HSE06 ΔSCF on r2SCAN+rVV10 geometries predicts that a surface Si atom (bonded to 3 N, and to C of the adsorbate; 0.2 Å below the adsorbate-free surface's top heavy atom) beside intact adsorbed GaEt3 on bare β-Si3N4(0001) (coverage 0.67 per nm²) (remark: its lab check passed, but had no case like this; the surface is metastable, as it has a lower form; partly dissociated, with a bond stretched by over 18%; at best metastable, as a reacted form is lower) has a Si 2p3/2 binding energy (referenced to the vacuum level of the adsorbate-free surface, calibrated to one measured line) of 106.13 eV and a XPS chemical shift of Si 2p3/2 from the substrate component of -0.68 eV.
transition-state theory on ωB97M-V//r2SCAN+rVV10 with a CCSD(T) cluster correction gives the ligand transfer F* + BF2Cl → Cl* + BF3, which hands Cl to a top Si atom (originally bonded to 3 O and 1 F) on low-cristobalite SiO2(101) with 4.9 F per nm² (1.63 nm² cell) (remark: r2SCAN+rVV10 missed its lab check on barriers) a log10 of the rate in s⁻¹ at which a free site reacts over the barrier with the gas at 1 Torr, 150 °C of -13.9, a log10 of the rate in s⁻¹ at which a free site reacts over the barrier with the gas at 1 Torr, 250 °C of -11.1, a log10 of the rate in s⁻¹ at which a free site reacts over the barrier with the gas at 1 Torr, 350 °C of -9.2, a common logarithm of the elementary-step rate constant in s⁻¹ at 150 °C, referenced to the adsorbed state of -6.2, a common logarithm of the elementary-step rate constant in s⁻¹ at 250 °C, referenced to the adsorbed state of -2.9 and a common logarithm of the elementary-step rate constant in s⁻¹ at 350 °C, referenced to the adsorbed state of -0.7.
PBEsol ΔSCF on r2SCAN+rVV10 geometries gives an O atom (in C11H10Co2O5; bonded to C; O-C 1.14 Å) of the adsorbed product of the step CCTBA → CO* + C11H10Co2O5* (CCTBA dissociates at its Co-C bond) on bare Cu(111) slab (coverage 1.14 per nm²) (remark: its lab check passed, but had no case like this; the product may have lower forms; a charge-transfer final state, so the main line may lie higher) an O 1s binding energy (referenced to the Fermi level, calibrated to one measured line) of 533.11 eV.
r2SCAN+rVV10 gives HfO2, tetragonal, S.G. P42/nmc, cation sites 6.25% Si and 6.25% Sn (stress-free, one quasi-random Hf28Si2Sn2O64 cell) (remark: the tetragonal cell is distorted, and is tetragonal only on average) a Si effective coordination number of 4.0, an average bond length of Si of 1.657 Å, a Hf effective coordination number of 6.3, an average bond length of Hf of 2.118 Å, a Sn effective coordination number of 6.2 and an average bond length of Sn of 2.091 Å.
DD-RSH-CAM predicts that interstitial Ta in GaAl7N8 (Cm) (an ordered alloy) (remark: a lower state may be missing; spin-orbit coupling matters here, and is left out; less sure for a partly filled d or f shell; an unsure finite-size correction; this method missed its lab check) has a (+5/+3) defect level above the top of the valence band of 1.92 eV.
BEEF-vdW on rev-vdW-DF2 geometries gives an ordered monolayer of the carboxylic acid C7HF5O2 (R-COOH → RCOO* + H*, R = pentafluorophenyl, H* on a surface anion) on adsorbate-free monoclinic WO3(001) surface (1.84 molecules per nm², 1 per cell) (remark: not checked against measurements; protons moved, so the layer isn't quite the equation's product) a monolayer formation energy per molecule from the uncoated substrate and the vapor (negative values favorable) of -1.04 eV.
HSE06 on r2SCAN geometries gives a Ga atom (bonded to 4 O; 3.01 Å from the defect) at interstitial H (charge -1; as a hydroxyl; nearest metals Zn at 2.3 Å, Ga at 2.3 Å, In at 2.5 Å, Ga at 2.8 Å and Ga at 3.0 Å) in amorphous In-Ga-Zn-O (In:Ga:Zn = 1:4:1) (remark: such values missed their lab check; a learned potential made the glass; metals trap two of the electrons, and in HSE06 such forms are almost never as stable as charge +1) a C_Q(⁷¹Ga) of 15.4 MHz.
HSE06 hybrid DFT gives Mn on Ga's site next to a vacancy of N in wurtzite GaN (P63mc) (charge +2, spin 3/2, about Cs symmetry, nucleus: Ga with 4 N at 1.94 to 1.98 Å, 3.27 Å from the atom with the most spin) (remark: may be spin-contaminated) a nuclear quadrupole coupling constant (NQCC) of gallium-69 of 7.60 MHz, a η_Q of 0.17, a N↑ − N↓ in the atom's Voronoi cell of 0.006 electrons, a s-orbital spin population in the atom's PAW sphere of 0.004 electrons and an integrated p spin density inside the atomic PAW sphere of 0.006 electrons.
rev-vdW-DF2 gives MoCl* → Mo* + Cl* on Si-terminated Mo3Si(110) with 5.9 Si/nm² preadsorbed (1.35 nm² cell) (remark: this method puts whole depositions too far uphill; the surface itself rearranges; the products may have a lower form, or attract) a surface reaction energy ΔE, each adsorbate in its own cell of 0.46 eV.
r2SCAN+rVV10 predicts that fluorinated rutile GeO2(110) with 5.6 terminal F/nm² and 5.6 bridging F/nm², plus 7.5 adsorbed HF/nm² (1.07 nm² cell) (remark: a rebuilt layer, which a real surface needn't reach; from a provisional projection; sensitive to the slab's thickness) has a pre-modification mean ICOHP of the back bonds to O that survive, at surface Ge that becomes bonded to 1 added F of -5.27 eV and an ICOHP_avg,after of retained Ge–O back bonds for surface Ge coordinated by 1 added F of -6.23 eV.
PW6B95-D3(BJ)//ωB97X-D3(BJ) predicts that the gas-phase InF3 + SiCl(CH3)3 ligand-exchange product complex before dissociation into InClF2 and SiF(CH3)3 (singlet) (remark: not checked against measurements) has a 298 K enthalpy referenced to the isolated reactants of -177.3 kJ mol⁻¹.
HSE06 on r2SCAN geometries predicts that an O atom (bonded to 3 Ga and 1 Zn at 1.86 to 2.43 Å) in amorphous Ga-Zn mixed oxide with a molar Ga-to-Zn ratio of 5:1 (defect-free, quenched sample 5) (remark: such values missed their lab check; a learned potential made the glass) has an oxygen-17 quadrupolar coupling C_Q of 2.25 MHz.